Calculated properties

amorphous oxide of In and Zn in the atomic ratio 1:3, Zn atom (bonded to 5 O; 3.36 Å from the defect) at an O vacancy holding two H (charge 0; as two H on metals; the missing O was bonded to 3 In and 1 Zn; nearest metals In at 1.7 Å, Zn at 2.3 Å, In at 2.4 Å, In at 2.7 Å and In at 3.6 Å) by r2SCAN (remark: not checked against measurements; a learned potential made the glass; with the core hole its sign may differ) → initial-state Zn 1s binding-energy shift (relative to its element's mean in the defect-free film) -0.07 eV, initial-state Zn 1s binding-energy shift (relative to the same atom without the defect) 0.12 eV
amorphous SiO₂ with a surface OH density of 4.1 nm⁻², band of the rock of CH3 bonded to C (mixed with the C-C stretch of CH2 bonded to C and Si; wag of CH2 bonded to C and Si; one mode per cell) at the reacting site after the step O-H* + O-Si(nPr)Cl2* → (O)2Si(nPr)Cl* + HCl (earlier: Si(nPr)Cl3 binds at O-H and loses Cl as HCl), 1.5 nm² supercell by PBEsol (remark: not checked against measurements; one small patch, and a learned potential made the glass; the product may have lower forms; rough, from few k-points) → infrared intensity (per cell, summed over both in-plane directions) 37 km/mol